DFT results

* MnLiH3 in Pmmn: r2SCAN modulus of elasticity in shear 38 GPa, elastic modulus 96 GPa